Calculated properties

With vdW-DF3-opt1, we obtain for wurtzite-stannite Cu2MgSe4Si (+4.5% shear strain between [010] and [100]) a calculated VBM–CBM gap of 0.79 eV.